Calculated properties

Q: What does MS1 give for hexagonal Ti2CuAg3 in P-6m2?
A: The volume is 15.8 Å³/atom.

Task: estimate the PET-OMat-S (machine-learned potential) result for cubic Hf2MnRu in Fm-3m.
Answer: longitudinal speed of sound in a polycrystal 4.469 km/s, transverse speed of sound in a polycrystal 2.285 km/s and elastic Debye temperature 299.5 K

Q: What does GGA-PBEsol give for monoclinic Ta2Rh3Au in Pm?
A: The volume is 15.3 Å³/atom.

Q: What does HSE give for tetragonal Al4P3As in P-4m2 (+1.6% strain applied along the [100] axis)?
A: The computed smallest direct gap is 2.108 eV.

Q: What does PET-MAD-S 1.6+D3(BJ) (machine-learned potential) give for orthorhombic GaAl3N4 in Amm2 (uniaxial strain ∥ [100]: +2%, transverse dimensions constant)?
A: The energy relative to the unstrained cell is 5.232 meV/atom and the uniaxial stress, positive in tension is 7.790 GPa.

Q: What does r²SCAN give for rhombohedral MgCu2Te2 in R-3m?
A: The energy of formation is -0.41 eV/atom.

Q: What does r²SCAN give for orthorhombic ZrTaB4 in Immm?
A: The volume is 9.6 Å³/atom.

Q: What does SevenNet-0 (machine-learned potential) give for Cu2ZnIn2Se3S2 in Cm?
A: The bulk modulus is 53 GPa.